| Compound | Symmetry | Theory | Result |
|---|---|---|---|
| BiCrNbO6 | Cmm2 | r2SCAN+U | ΔH_f -2.17 eV atom⁻¹ |
| Y5Ir2Te2 | Cmce, #64 | r2SCAN+rVV10 | N(E_F) with SOC 0.64 per eV per atom |
| YAgS2 | R-3m, #166 | r2SCAN+SOC | spin splitting ΔE_VB 0.00 meV; valence-band spin-splitting coefficient α 0.00 eV Å; conduction-band spin splitting 0.00 meV; CB spin-splitting coefficient α 0.00 eV Å |
| Cs4GeTe6 | P2_1/c, #14 | hybrid DFT (HSE06) | calculated smallest direct gap 1.68 eV; calculated fundamental gap including spin–orbit effects 1.60 eV; calculated smallest direct gap including spin–orbit coupling (SOC) 1.60 eV |